{"compound": "Ag2SbGaTe4", "space_group": "C2", "method": "PBEsol", "ΔE vs. Fmm2 order [meV atom⁻¹]": 11.54}